Calculated properties

## Si0.5Ge0.5(100), with OH on each dimer's Si and H on its Ge, on alternate sides of the row, after replacing 2.4 OH per nm² by Cl, 1.23 nm² surface cell
rev-vdW-DF2//r2SCAN+rVV10 results
remark: one random arrangement of the alloy; r2SCAN+rVV10 missed its lab check on level shifts
shift of the vacuum level from the unmodified surface (against the potential deep in the slab): 0.67 eV

## anatase-phase TiO₂(101) slab, bare at the start, after O → 2 Br replacement at 0.9 O sites per nm², 1.16 nm² surface cell
HSE06//r2SCAN+rVV10 results
shift of the vacuum level from the unmodified surface (against the potential deep in the slab): 0.54 eV

## a rearranged form of amorphous Si3N4 with NH2 and NH, after adsorbing 3.4 HCl per nm², 1.16 nm² cell
HSE06//r2SCAN+rVV10 results
remark: a rebuilt layer, which a real surface needn't reach; one patch of a glass that a learned potential made
shift of the vacuum level from the unmodified surface (against the potential deep in the slab): 0.71 eV

## initially bare wurtzite ZnO(101̄0) with 1.5 O/nm² each replaced by 2 F, 1.34 nm² surface cell
RPBE//r2SCAN+rVV10 results
shift of the vacuum level from the unmodified surface (against the potential deep in the slab): 0.43 eV

## initially bare Si(100), with buckled dimers (p(2×2)), after adsorbing 6.8 F per nm², 1.18 nm² cell
rev-vdW-DF2//r2SCAN+rVV10 results
remark: r2SCAN+rVV10 missed its lab check on level shifts
shift of the vacuum level from the unmodified surface (against the potential deep in the slab): 1.24 eV

## initially bare (110)-oriented rutile SnO₂ after a surface uptake of 4.7 × 10¹⁴ HCl/cm², 1.29 nm² surface cell
RPBE//r2SCAN+rVV10 results
remark: sensitive to the slab's thickness
shift of the vacuum level from the unmodified surface (against the potential deep in the slab): 0.12 eV

## hydroxylated m-HfO₂(001) (7.6 bridging OH nm⁻²) after exchange of 3.8 OH nm⁻² for Br, 1.05 nm² surface cell
HSE06//r2SCAN+rVV10 results
shift of the vacuum level from the unmodified surface (against the potential deep in the slab): 1.08 eV

## diamond (100) surface, initially bare with (2×1) symmetric dimers, with 15.8 × 10¹⁴ O atoms/cm² adsorbed, 1.01 nm² surface cell
RPBE//r2SCAN+rVV10 results
remark: a rebuilt layer, which a real surface needn't reach; r2SCAN+rVV10 missed its lab check on level shifts; r2SCAN+rVV10's magnetism here may be an artefact
shift of the vacuum level from the unmodified surface (against the potential deep in the slab): 2.77 eV

## hydroxylated monoclinic ZrO2(-111), with 4.5 bridging OH per nm², after replacing 0.8 OH per nm² by Cl, 1.33 nm² cell
rev-vdW-DF2//r2SCAN+rVV10 results
shift of the vacuum level from the unmodified surface (against the potential deep in the slab): 0.29 eV

## initially clean Ge(100)-p(2×2) with buckled dimers after adsorption of 9.4 O atoms per nm², 1.28 nm² surface cell
HSE06//r2SCAN+rVV10 results
remark: a rebuilt layer, which a real surface needn't reach; r2SCAN+rVV10 missed its lab check on level shifts
shift of the vacuum level from the unmodified surface (against the potential deep in the slab): 0.74 eV

## HBr/α-Al₂O₃(0001) adsorption system (5.1 molecules nm⁻², initially clean surface), 1.37 nm² surface cell
rev-vdW-DF2//r2SCAN+rVV10 results
shift of the vacuum level from the unmodified surface (against the potential deep in the slab): 2.12 eV

## AlN(10-10), with one F on each top Al and one H on each top N, after replacing 2.2 N per nm² by 3 F each, 0.93 nm² cell
rev-vdW-DF2//r2SCAN+rVV10 results
remark: a rebuilt layer, which a real surface needn't reach
shift of the vacuum level from the unmodified surface (against the potential deep in the slab): -0.08 eV

## initially clean InP(110) with 8.2 adsorbed HBr molecules per nm², 1.47 nm² surface cell
RPBE//r2SCAN+rVV10 results
remark: a rebuilt layer, which a real surface needn't reach; r2SCAN+rVV10 missed its lab check on level shifts
shift of the vacuum level from the unmodified surface (against the potential deep in the slab): 0.33 eV

## restructured amorphous SiO₂ surface bearing OH groups following uptake of 5.5 HCl per nm², 1.45 nm² surface cell
HSE06//r2SCAN+rVV10 results
remark: a rebuilt layer, which a real surface needn't reach; one patch of a glass that a learned potential made
shift of the vacuum level from the unmodified surface (against the potential deep in the slab): 1.06 eV

## initially bare amorphous InGaZnO4, after replacing 3.4 O per nm² by S, 1.16 nm² cell
rev-vdW-DF2//r2SCAN+rVV10 results
remark: one patch of a glass that a learned potential made
shift of the vacuum level from the unmodified surface (against the potential deep in the slab): 0.05 eV

## initially bare bixbyite In2O3(111), after adsorbing 6.8 HF per nm², 1.78 nm² cell
rev-vdW-DF2//r2SCAN+rVV10 results
remark: a rebuilt layer, which a real surface needn't reach
shift of the vacuum level from the unmodified surface (against the potential deep in the slab): 0.01 eV

## a rearranged form of amorphous Ta2O5 with OH, after adsorbing 6.3 HF per nm², 1.27 nm² cell
HSE06//r2SCAN+rVV10 results
remark: a rebuilt layer, which a real surface needn't reach; one patch of a glass that a learned potential made
shift of the vacuum level from the unmodified surface (against the potential deep in the slab): 1.18 eV

## hydroxylated β-Ga₂O₃(010) (initially 5.8 terminal and 5.8 bridging OH/nm²) with 5.8 OH/nm² replaced by Cl, 1.37 nm² surface cell
HSE06//r2SCAN+rVV10 results
shift of the vacuum level from the unmodified surface (against the potential deep in the slab): 1.36 eV

## 4H-SiC(0001), with one H on each top Si atom, after replacing 3.1 H per nm² by F, 0.98 nm² surface cell
rev-vdW-DF2//r2SCAN+rVV10 results
remark: on the hexagonally stacked one of this polytype's two terraces; r2SCAN+rVV10 missed its lab check on level shifts
shift of the vacuum level from the unmodified surface (against the potential deep in the slab): 0.53 eV

## initially clean GaN(101̄0) after adsorption of 2.0 F atoms per nm², 0.99 nm² surface cell
r2SCAN+rVV10 results
shift of the vacuum level from the unmodified surface (against the potential deep in the slab): 1.21 eV